Computed values

compound & space group & theory & result \\
\hline
PtRh₆W & C2/m & r2SCAN & shear modulus 147 GPa; Young's modulus 378 GPa; Poisson ratio 0.28; density 14.6 g/cm³; hydrostatic bulk modulus 287 GPa; universal anisotropy index 0.36 \\
B₂O₆PaRb₂ & R3̄m & r2SCAN & electron density of states mass 1.9 m_e; effective density of conduction states at 300 K 6.6e+19 per cm³; distance to the next conduction band of its spin 0.24 eV; hole density of states mass 19 m_e; effective density of valence states at 300 K 2.1e+21 per cm³ \\
Ba₂CaLaSe₄ & P2/m & r2SCAN+rVV10 & elastic constant (C46) 16.0 GPa \\
filled skutterudite CeRu₄Sb₁₂ & - & r2SCAN & bulk over shear modulus 1.74; longitudinal sound speed 4.71 km/s; transverse sound speed 2.68 km/s; mean sound speed 2.98 km/s; Debye temperature 309 K; minimum lattice thermal conductivity 0.68 W/(m K) \\